DFT results

formula & case & theory & calculated bandgap [eV] \\
\hline
Mg2IBr3 & sheet & DFT (r2SCAN) & 4.23 \\